[DFT-r2SCAN] interstitial Ni in amorphous Nb2O5, charge 0, mean over cells' lowest sites (remark: a learned potential made the glass; charge or spin leaves the guest in some cells; an electronic state is unsure): electrons lost by Ni according to Bader charge analysis = 0.73 e, total spin moment of the cell = 0.0 μB
[DFT-r2SCAN] hexagonal niobium disilicide (NbSi2) (P6222), Ni_Nb defect: QTAIM atomic charge q(Ni) = -0.06 e, μ(Ni) = 0 μB, Ω_rel = -5.7 Å3, shortest Ni-Si interatomic distance = 2.55 Å, shortest Ni-Nb interatomic distance = 3.24 Å
[DFT-r2SCAN] Ta4N3 (I4/mmm), Ni migration by the interstitial mechanism, vacancy-ordered rock-salt structure: net atomic charge of Ni from Bader analysis, lowest-energy state = -1.40 e, magnetic moment of Ni in the lowest-energy state = 0 μB, defect-induced volume change upon relaxation, lowest-energy state = 10.6 Å3, closest Ni-Ta contact in the lowest-energy structure = 2.25 Å
[r2SCAN on r2SCAN+rVV10 geometries] bare Pnma-NiSi(010) (shortest cell edge along b), surface Ni atom (bonded to 4 Si, and to 2 C of the adsorbate; 0.1 Å above the adsorbate-free surface's top heavy atom) beside intact adsorbed Ru(EtCp)2, coverage 0.44 per nm² (remark: the thin slab distorts; the surface is metastable, as it has a lower form; partly dissociated, with a bond stretched by over 18%): ground-state partial charge on Ni from Bader analysis = -0.37 e, atoms-in-molecules (AIM) charge on Ni with the core vacancy present and its charge counted = -0.01 e
[DFT-r2SCAN] an extra Ni atom in amorphous TiSi2O6, charge +2, mean over cells (remark: a learned potential made the glass): Bader charge of Ni at the highest-energy point of the migration path = 1.31 e, total spin moment at the transition state (TS) of the hop = 2 μB, distance from Ni to its nearest atom at the transition state of migration = 1.92 Å, strain energy of the glass at the transition state of migration = 2.77 eV
[DFT-r2SCAN] orthorhombic iridium monosilicide (IrSi) (Pnma), Ni_i diffusion, axes b < a < c: net atomic charge of Ni from Bader analysis, lowest-energy state = -0.62 e, magnetic moment of Ni in the lowest-energy state = 0 μB, defect-induced volume change upon relaxation, lowest-energy state = 9.8 Å3, closest Ni-Si contact in the lowest-energy structure = 2.16 Å, closest Ni-Ir contact in the lowest-energy structure = 2.54 Å
[DFT-r2SCAN] interstitial Ni in amorphous LaAlO3, charge 0, mean over cells (remark: a learned potential made the glass): QTAIM charge of Ni at the start of migration = 0.05 e, total magnetization at the starting point of the migration path = 0.0 μB, distance from Ni to its nearest atom at the start of migration = 1.81 Å, lattice strain energy of the amorphous network before the migration jump = 0.58 eV
[DFT-r2SCAN] interstitial Ni in amorphous La2Hf2O7, charge -1, mean over cells' lowest sites (remark: a learned potential made the glass): electrons lost by Ni according to Bader charge analysis = -0.17 e, total spin moment of the cell = 1 μB
[DFT-r2SCAN] interstitial Ni in amorphous As2Se3, charge +1, mean over cells' lowest sites (remark: a learned potential made the glass; the guest binds to a flaw of the glass in some cells): electrons lost by Ni according to Bader charge analysis = 0.46 e, total spin moment of the cell = 1 μB